First-principles data

r2SCAN meta-GGA gives PtRu$_{3}$Sc$_{4}$ (R$\bar{3}$m) a computed band gap with spin-orbit coupling of 0.00 eV.
r2SCAN meta-GGA gives InAu$_{12}$Ag$_{3}$ (P$\bar{6}$m2) a computed band gap with spin-orbit coupling of 0.00 eV.